Simulation summary

According to PET-OMAD-S (machine-learned potential), Ga$_{3}$BAs$_{4}$ (P$\bar{4}$3m, no. 215) has a longitudinal wave velocity of the polycrystalline aggregate of 4.948 km s⁻¹, a speed of sound (shear waves, polycrystal) of 2.811 km s⁻¹ and a Θ$_{D}$ (elastic) of 342.0 K.
At the PBEsol level, RuO$_{2}$ (P4$_{2}$/mnm, no. 136) shows a bulk modulus B$_{0}$ of 285 GPa. As measured, RuO2 (P42/mnm) has a bulk modulus of 270 GPa.